Calculations on RuIrGaAl in P4mm, no. 99 with GGA-PBEsol yield a mean atomic volume of 13.4 Å³ per atom. Calculations on PbSn4Se5 in I4/mmm, no. 139 with PET-MAD-S 1.6 (machine-learned potential) yield a mean atomic volume of 27.9 Å³ per atom.